r2SCAN-L run on B11 TiAg (P4/nmm) (remark: doubtful: the average over energy may be far from the value at the Fermi level itself, and can even change the other way) finished: density of states within about 0.4 eV of the Fermi level = 0.584 states/eV per atom
DFT-LDA run on Pt2Mo-type MoNi2 (Immm, orthorhombic) finished: density of states within about 0.4 eV of the Fermi level = 0.714 states/eV per atom
DFT-LDA run on Ag4 Au2 In1 Sn1 (P3m1, trigonal), 2:2 superlattice finished: density of states within about 0.4 eV of the Fermi level = 0.297 states/eV per atom
BEEF-vdW run on Mo1 O4 Sn1 (I41md, tetragonal) finished: density of states within about 0.4 eV of the Fermi level = 0.199 states/eV per atom, spin polarisation near the Fermi level = 81.77 %, largest spin moment on one atom = 1.740 μB
hybrid DFT (HSE06) run on Ga1 N1 Zr3 (Cmcm, orthorhombic) finished: density of states within about 0.4 eV of the Fermi level = 0.413 states/eV per atom
DFT (r2SCAN) run on Fe3 Ir1 Ti4 (P4/mmm, tetragonal) (remark: doubtful) finished: density of states within about 0.4 eV of the Fermi level = 0.538 states/eV per atom, spin polarisation near the Fermi level = 17.45 %, largest spin moment on one atom = 1.464 μB, orbital moment of the most magnetic element = 0.025 μB
DFT-LDA run on Al1 Au1 Zn1 (P4/nmm, tetragonal), 1:1 superlattice finished: density of states within about 0.4 eV of the Fermi level = 0.341 states/eV per atom
DFT (r2SCAN) run on Ca2 Ge1 Pd4 Si2 Sn1 (P4mm, tetragonal), 2:2 superlattice finished: density of states within about 0.4 eV of the Fermi level = 0.474 states/eV per atom
MVS run on cobalt monosilicide (Pmmn, orthorhombic) finished: density of states within about 0.4 eV of the Fermi level = 0.509 states/eV per atom, spin polarisation near the Fermi level = -38.11 %, largest spin moment on one atom = 0.705 μB
DFT-LDA run on TaW (Pm-3m) finished: density of states within about 0.4 eV of the Fermi level = 0.691 states/eV per atom
DFT-LDA run on Hf1 N1 Zr1 (P2/m, monoclinic) finished: density of states within about 0.4 eV of the Fermi level = 0.729 states/eV per atom
SCAN run on ZnSnTe2 (R-3m), 1 + 1 superlattice finished: density of states within about 0.4 eV of the Fermi level = 0.286 states/eV per atom